Simulation summary

α-cristobalite SiO2(101) with 4.9 single silanols per nm², band of the O-H stretch of hydrogen-bonded OH bonded to Al and Si (one mode per cell) at the reacting site after the step O-SiMe3* + AlMe3 → O-AlMe2* + SiMe4 (earlier: SiMe3(NMe2) binds at O-H and loses NMe2 as HNMe2), 1.6 nm² cell by DFT (PBEsol) (remark: not checked against measurements; the product may have lower forms; rough, from few k-points) => infrared intensity (per cell, summed over both in-plane directions) 970 km/mol